Simulation summary

PBEsol run on tetragonal uranium palladium antimonide (UPdSb₂) in P4/nmm, neutral Pdᵢ, simulation box of 32 atoms finished: electronic density of states near the Fermi level (within about 0.4 eV) = 1.781 states/eV per atom, spin polarisation in the vicinity of the Fermi level = 0.24 %, cell spin magnetic moment = 0.403 μ_B, maximum local spin moment = 2.054 μ_B
LDA run on tetragonal Ti₅AuIn₄ intermetallic in P4/mmm, (110)-oriented surface, 8.3-Å-thick slab (remark: doubtful: it includes the strain energy of another functional's geometry) finished: surface energy σ = 1.69 J/m^2
LDA run on tetragonal cesium indium fluoride (Cs₂InF₅) in P4/mmm, Sr_Cs, on 1 of 8 sublattice sites (remark: doubtful: it includes the strain energy of another functional's geometry) finished: substitution energy = -0.46 eV
PET-OMat-S+D3(BJ) (machine-learned potential) run on trigonal Bi₂Sb₄Se₃Te₆ in P3m1, Mg_Bi (next to 6 Te), on 1 of 6 sublattice sites finished: substitution energy = -1.00 eV